Simulation summary

r²SCAN gives disodium disilicate (Na2Si2O5) (I-4c2) a magnetic moment of 0.00 μB per atom.